First-principles data

When Sn on Mo's site beside an adatom of H in free-standing monolayer 2H-MoS2 is calculated with dielectric-dependent range-separated hybrid r²SCAN, the most stable charge with Fermi level in mid gap is 0.00 e, the highest stable charge is 1 e and the lowest stable charge is -1 e.